DFT results

Pr4Te3I [I4/mmm] was studied in r²SCAN, where its D$_{calc}$ equals 6.75 g cm⁻³, its decomposition energy (negative if stable) equals 78 meV per atom and its electronic DOS g(E$_F$) equals 0.64 per eV per atom. Within r²SCAN, triclinic BiCeSrBaO$_6$ [P$\bar{1}$] is found to have a D$_{calc}$ of 6.78 g cm⁻³, a decomposition energy (negative if stable) of 35 meV per atom and a cohesive energy (E$_{coh}$) of 5.40 eV/atom. Within r²SCAN, hexagonal Al$_2$Ag$_3$Rb [P6/mmm] is found to have a D$_{calc}$ of 5.85 g cm⁻³, a decomposition energy (negative if stable) of 127 meV per atom, a cohesive energy (E$_{coh}$) of 2.73 eV/atom and an electronic DOS g(E$_F$) of 0.34 per eV per atom. monoclinic Rh$_2$Ca$_5$ [C2/c] was studied in r²SCAN, where its D$_{calc}$ equals 3.43 g cm⁻³, its decomposition energy (negative if stable) equals -17 meV per atom, its cohesive energy (E$_{coh}$) equals 3.38 eV/atom and its electronic DOS g(E$_F$) equals 0.49 per eV per atom.